Simulation summary

crystal; symmetry; functional; result
ScHf2AgN; P4/mmm; r2SCAN meta-GGA; "interband ε2 (3 eV) 17; interband ε2 (5 eV) 5.4"
rock-salt SmBi; -; r2SCAN+rVV10; states at the Fermi level 0.12 per eV per atom
C20H18OS; P21; r2SCAN+rVV10 shifted to the HSE06 gap; "refractive index at long wavelengths 1.84; electronic permittivity 3.39; refractive index at 589 nm 1.92; birefringence at long wavelengths 0.172; birefringence at 589 nm 0.244; Abbe number 13"
F1 Mn3 O5; P2/m, No. 10; r2SCAN+U; "field gradient Vzz (F) -10.7 ×10²¹ V/m²; field gradient's asymmetry (F) 0.76"